crystal & space group & functional & ΔE_f [eV per atom] \\
\hline
Be4Br6ICl & P1 & SevenNet-l3i5+D3(BJ) (machine-learned potential) & -1.2 \\